DFT results

transition-state theory on r2SCAN+rVV10 predicts that tetrakis(dimethylamido)hafnium adsorbed on a full inhibitor layer of benzotriazole (bound by benzotriazole → C6H5N3*; 2.0 per nm²) on clean W(110) (1.48 nm² supercell) (remark: not checked against measurements; with estimated vibrations) has an Arrhenius E_a for molecular desorption at 250 °C of 1.01 eV, a log10 of the prefactor of molecular desorption in s⁻¹ at 250 °C of 19.1, a log10 k_des (k_des in s⁻¹) for desorption of the intact molecule at 150 °C of 7.0, a log10 k_des (k_des in s⁻¹) for desorption of the intact molecule at 250 °C of 9.3 and a log10 k_des (k_des in s⁻¹) for desorption of the intact molecule at 350 °C of 10.9.